Calculated properties

r2SCAN+rVV10 predicts that FeNb3Ta2 [Cm] (remark: doubtful: it includes the strain energy of another functional's geometry) has an E_f of 0.0 eV/atom.
PET-MAD-S 1.6 (machine-learned potential) gives AgPtZr4 [P4/mmm] an E_f of -0.4 eV/atom.
HSE06 hybrid DFT gives Ga2RuCa [R-3m] (remark: doubtful: it includes the strain energy of another functional's geometry) an E_f of -0.4 eV/atom.
r2SCAN meta-GGA predicts that Au3Hf2 [P4/nmm] has an E_f of -0.6 eV/atom.
r2SCAN meta-GGA gives AgScKFrCl6 [F-43m] an E_f of -2.0 eV/atom.
r2SCAN+SOC predicts that Sn2Pd3Au2 [C2/m] has an E_f of -0.3 eV/atom.
MACE-MPA-0 (machine-learned potential) gives IrBa2O4 [I4/mmm] an E_f of -2.0 eV/atom.
mBEEF predicts that ZrYPSe [R3m] (remark: doubtful: it includes the strain energy of another functional's geometry) has an E_f of -1.6 eV/atom.
SevenNet-0 (machine-learned potential) predicts that LaAlGe2 [P-3m1] has an E_f of -0.6 eV/atom.
WC predicts that AgSnSb [F-43m] (remark: doubtful: it includes the strain energy of another functional's geometry) has an E_f of 0.0 eV/atom.
HSE06 hybrid DFT predicts that NbAg6SbSe6Te2 [R3m] has an E_f of -0.3 eV/atom.
PET-OMAD-S+D3(BJ) (machine-learned potential) gives Mg4AlGa3Te4Se6 [Cm] an E_f of -0.7 eV/atom.
DFT-LDA predicts that BiIn4 [C2/m] (remark: doubtful: it includes the strain energy of another functional's geometry) has an E_f of 0.0 eV/atom.
rVV10 gives Al3GaN3Sb [P3m1] an E_f of -1.0 eV/atom.
RPA@r2SCAN predicts that AlGaAg2O4 [I-4] (remark: doubtful: it includes the strain energy of another functional's geometry) has an E_f of -1.7 eV/atom.
DFT-LDA predicts that scheelite-type MoCaO4 (remark: doubtful: it includes the strain energy of another functional's geometry) has an E_f of -2.8 eV/atom. As measured, it has a formation enthalpy of -1546 kJ/mol (powellite, tetragonal, 298 K).
HSE06+D3(BJ) gives a sheet of Ta3WSe8 [Cm] (1 layer) (remark: doubtful: it includes the strain energy of another functional's geometry) an E_f of -0.7 eV/atom.
DFT (PBEsol) gives K2Cu2SiC3 [I4mm] an E_f of 0.6 eV/atom.
HSE06 hybrid DFT gives V3Zr3C [Fd-3m] an E_f of -0.2 eV/atom.
rev-vdW-DF2 gives ReW2S5Se [Cm] an E_f of -0.7 eV/atom.
DFT-LDA gives GaAlGe4Sb2 [I-4] an E_f of 0.0 eV/atom.
PET-OMAD-S (machine-learned potential) gives ZrTl2Se3 [P21/m] an E_f of -0.9 eV/atom.
BEEF-vdW gives VMo2Se6 [Cm] (remark: doubtful: it includes the strain energy of another functional's geometry) an E_f of -0.6 eV/atom.
DFT (PBEsol) gives ZrTiN [C2/m] an E_f of -1.4 eV/atom.